lutetium magnesium aluminum carbide (LuMgAlC2) (P-4m2) was studied in PET-OMAD-S (machine-learned potential), where its shear modulus (Hill average) equals 87.03 GPa, its Young's modulus (Hill average) equals 208.7 GPa, its elastic constant C11 equals 227.4 GPa, its elastic constant C12 equals 92.34 GPa, its elastic constant C13 equals 25.08 GPa and its elastic constant C33 equals 300.7 GPa. Within PBE, the Mn-Ni-Pd compound Mn4Ni3Pd (Im-3m) (P = 12 GPa) is found to have a net moment of 0.0 μB per atom.